DFT results

ωB97M-V//ωB97X-D3(BJ) gives the gas-phase dissociation Ru(allyl)I(CO)3⁺ → Ru(allyl)I(CO)2⁺ + CO (remark: not checked against measurements) a dissociation energy at 0 K of 1.26 eV.

ωB97M-V//ωB97X-D3(BJ) gives the gas-phase dissociation Hf(CH2tBu)Cl3⁻ → Hf(CH2tBu)Cl2⁻ + Cl (remark: not checked against measurements) a dissociation energy at 0 K of 5.16 eV.

ωB97M-V//ωB97X-D3(BJ) gives the fragmentation of gas-phase Rh(C2H4)(CO)⁺ to C2H4⁺ and neutral Rh(CO) (remark: not checked against measurements; unsure, as CCSD(T) disagrees; a ground state's spin is unsure) a dissociation energy at 0 K of 4.20 eV.

ωB97M-V//ωB97X-D3(BJ) predicts that the gas-phase dissociation EtCOMe⁺ → CH3CH2C(O)CH2 + H⁺ (parent molecule: 2-butanone) (remark: not checked against measurements) has a dissociation energy at 0 K of 8.15 eV.

ωB97M-V//ωB97X-D3(BJ) predicts that BH(NH2)⁺ formation via neutral loss of NH2 from BH(NH2)2⁺ in the gas phase (remark: not checked against measurements) has a dissociation energy at 0 K of 3.02 eV.

ωB97M-V//ωB97X-D3(BJ) gives the gas-phase dissociation TeHMe⁺ → TeH⁺ + CH3 (remark: not checked against measurements) a dissociation energy at 0 K of 2.91 eV.

ωB97M-V//ωB97X-D3(BJ) gives the V⁻ + S dissociation channel of gas-phase VS⁻ (remark: not checked against measurements; a ground state's spin is unsure; spin-contaminated) a dissociation energy at 0 K of 5.01 eV.

ωB97M-V//ωB97X-D3(BJ) predicts that the gas-phase dissociation CrO2Me2⁺ (rearranged) → CrO2Me + CH3⁺ (remark: not checked against measurements; unsure, as CCSD(T) disagrees; the double hybrid and the other functionals disagree) has a dissociation energy at 0 K of 3.93 eV.

ωB97M-V//ωB97X-D3(BJ) gives the gas-phase dissociation AlH2Ph⁻ → AlHPh⁻ + H (remark: not checked against measurements) a dissociation energy at 0 K of 2.75 eV.

ωB97M-V//ωB97X-D3(BJ) gives Al(NH2)⁺(g) → Al(g) + NH2⁺(g) (remark: not checked against measurements) a dissociation energy at 0 K of 7.06 eV.

ωB97M-V//ωB97X-D3(BJ) gives the gas-phase F-loss channel [RhF(OH)]⁺ → [Rh(OH)]⁺ + F (remark: not checked against measurements; a ground state's spin is unsure) a dissociation energy at 0 K of 2.81 eV.

ωB97M-V//ωB97X-D3(BJ) predicts that [HOCl]⁻ (loose complex) → Cl⁻ + OH in the gas phase (remark: not checked against measurements) has a dissociation energy at 0 K of 0.76 eV.

ωB97M-V//ωB97X-D3(BJ) gives the gas-phase dissociation SiH(NMe2)⁺ → Si(NMe2)⁺ + H (remark: not checked against measurements) a dissociation energy at 0 K of 1.40 eV.

ωB97M-V//ωB97X-D3(BJ) predicts that the gas-phase dissociation GeH(NMe2)⁺ → GeH⁺ + NMe2 (remark: not checked against measurements) has a dissociation energy at 0 K of 2.62 eV.

ωB97M-V//ωB97X-D3(BJ) predicts that the gas-phase dissociation TiCp(OH)⁺ → TiCp + OH⁺ (remark: not checked against measurements; a ground state's spin is unsure) has a dissociation energy at 0 K of 12.41 eV.

ωB97M-V//ωB97X-D3(BJ) predicts that the gas-phase dissociation SnHEt2⁻ → SnEt2⁻ + H (remark: not checked against measurements) has a dissociation energy at 0 K of 2.85 eV.

ωB97M-V//ωB97X-D3(BJ) predicts that the gas-phase dissociation ZrHF⁺ → ZrH⁺ + F (remark: not checked against measurements) has a dissociation energy at 0 K of 6.28 eV.

ωB97M-V//ωB97X-D3(BJ) gives the gas-phase dissociation Si(O)H(OH)⁺ → SiO(OH) + H⁺ (remark: not checked against measurements) a dissociation energy at 0 K of 6.75 eV.

ωB97M-V//ωB97X-D3(BJ) gives the gas-phase dissociation TiF4(OMe2)⁻ → TiF3(OMe2) + F⁻ (remark: not checked against measurements) a dissociation energy at 0 K of 3.33 eV.

ωB97M-V//ωB97X-D3(BJ) gives the gas-phase dissociation ZrCl4(py)⁻ → ZrCl3(py)⁻ (rearranged) + Cl (py: pyridine) (remark: not checked against measurements) a dissociation energy at 0 K of 3.91 eV.

ωB97M-V//ωB97X-D3(BJ) predicts that the gas-phase dissociation ZnMe(NC4H8)⁺ → ZnMe⁺ + NC4H8 (ligand: pyrrolidino) (remark: not checked against measurements) has a dissociation energy at 0 K of 3.12 eV.

ωB97M-V//ωB97X-D3(BJ) predicts that the dissociation of WF2Cl3⁻ into WFCl3⁻ and F in the gas phase (remark: not checked against measurements) has a dissociation energy at 0 K of 5.41 eV.

ωB97M-V//ωB97X-D3(BJ) predicts that the gas-phase dissociation SnH2(OMe2)⁺ → SnH2⁺ (as loosely held pieces) + Me2O (remark: not checked against measurements) has a dissociation energy at 0 K of 1.06 eV.

ωB97M-V//ωB97X-D3(BJ) predicts that the dissociation of NiCl2(PH3)⁻ into NiCl(PH3)⁻ and Cl in the gas phase (remark: not checked against measurements; unsure, as CCSD(T) disagrees; the double hybrid and the other functionals disagree) has a dissociation energy at 0 K of 4.48 eV.